Simulation summary

Compound & System & Method & Remark & Quadrupole coupling C_Q of ¹¹⁵In [MHz] & Field-gradient asymmetry η \\
\hline
a-InGaZnO4 (cooling rate 3 K/ps) & In atom (with a share of the trapped electrons; neighbours O at 2.20, 2.22 and 2.24 Å; nearest metal Zn at 2.96 Å; 3.88 Å from the defect) at interstitial H (charge -1; as a hydroxyl; nearest metals Zn at 2.3 Å, Ga at 2.3 Å, In at 2.5 Å, Ga at 2.8 Å and In at 2.8 Å) & r2SCAN & such values missed their lab check, which had only other elements; a learned potential made the glass; it may ionize in a larger cell; metals trap two of the electrons, and in HSE06 such forms are almost never as stable as charge +1 & -279 & 0.86 \\